Calculated properties

[vdW-DF-cx] tetragonal Ta5Fe (110) (#123), 4.5 Å thick film (remark: doubtful: it includes the strain energy of another functional's geometry): specific surface energy = 3.0 J/m2
[LDA] tetragonal Cd4AsSe2I (100) (#121), 9.3 Å thick film (remark: doubtful: it includes the strain energy of another functional's geometry): specific surface energy = 0.5 J/m2